{"compound": "gaseous SiI3N(CH3)2", "system": "10 Pa in 100 Pa N2", "method": "unimolecular rate theory on CCSD(T)//PBE0-D3(BJ)", "remark": "the same calculation in ωB97M-V missed its lab check on main-group rates", "decadic logarithm of the maximum total rate coefficient for single-step unimolecular decomposition in s⁻¹ at 100 °C": -22.7, "decadic logarithm of the maximum total rate coefficient for single-step unimolecular decomposition in s⁻¹ at 200 °C": -14.2, "decadic logarithm of the maximum total rate coefficient for single-step unimolecular decomposition in s⁻¹ at 300 °C": -8.7, "decadic logarithm of the maximum total rate coefficient for single-step unimolecular decomposition in s⁻¹ at 400 °C": -4.9, "minimum possible temperature for the overall single-step unimolecular decomposition rate to reach 0.01 s⁻¹ [°C]": 500}